Computed values

| compound | space group | case | functional | formation energy [eV per atom] | experiment |
|---|---|---|---|---|---|
| Ti₆NbGa | Amm2 | - | GGA-PBEsol | -0.1 | - |
| Be₃Sb₂P₄ | R3̄m | - | r2SCAN+rVV10 | 0.1 | - |
| SrRhAl | P6̄m2 | - | r²SCAN | -0.5 | - |
| SrNbVO6 | P21/c | - | r2SCAN+rVV10 | -3.0 | - |
| SrSnC | P2₁/c | - | r²SCAN | -0.5 | - |
| CaMnZnP₂ | P2/m | - | r²SCAN | -0.9 | - |
| KTlHfTiTe₄ | P2/m | - | r²SCAN | -0.9 | - |
| K₅Ba₄Ru₂Nb₈O₃₀ | P4/m | - | r²SCAN | -2.7 | - |
| Mn2InWO6 | P1 | - | r2SCAN+U | -2.0 | - |
| Ba₃Y₂P₄ | P1̄ | - | r²SCAN | -1.4 | - |
| Ga2Se | P-1 | - | r2SCAN+rVV10 | -0.4 | - |
| Al₂(P₂O₆)(O₂) | P1̄ | - | r²SCAN | -2.4 | AlPO4 (phase not stated): formation enthalpy = -1733.8 kJ/mol (single crystal, 298 K) |
| Pt₃C | Pnma | - | r²SCAN | 0.3 | - |
| Hf₂Ta₅W₆ | R3̄m | - | r²SCAN | -0.1 | - |
| AuSbTe₃ | P6₃/mmc | - | r2SCAN+rVV10 | 0.1 | - |
| hexagonal close-packed zirconium | - | - | r²SCAN | 0.0 | - |
| AuScTe₃ | C2/m | NSP calculation | r2SCAN+rVV10 | -0.7 | - |
| YNi₄PSe₄ | P3 | - | r2SCAN+rVV10 | -0.8 | - |
| Sr₂TaP₂ | P4̄2₁m | - | r²SCAN | -1.0 | - |
| Nb₂InSn | P6̄m2 | - | r²SCAN | 0.0 | - |
| Ga₂TaSe₅ | P1̄ | - | r2SCAN+rVV10 | -0.7 | - |
| AgVNO₅ | C2 | - | r2SCAN+U+rVV10 | -1.2 | - |
| Nb₃MoN₄ | P6̄m2 | - | r²SCAN | -1.1 | - |
| KCd₂MnO₄(OH)₄ | P1̄ | - | r²SCAN | -1.3 | - |
| CsSb | P21/c | - | r2SCAN+rVV10 | -0.6 | - |
| In2C | P2 | - | r²SCAN | 0.0 | - |
| Cu₂Mo₂O₅ | C2/m | - | r²SCAN | -1.4 | - |
| V2Se3 | R-3c | - | r2SCAN+rVV10 | -1.0 | - |
| Pd₁₃Se₂ | P1̄ | - | r²SCAN | -0.1 | - |
| Ir₂VO₇ | P2₁/c | - | r2SCAN+rVV10 | -1.4 | - |
| ordered Sc₀.₂Ga₀.₈N | Cmc2₁ | - | r²SCAN | -0.9 | - |
| AgGa₂As | Pm | - | r2SCAN+rVV10 | -0.2 | - |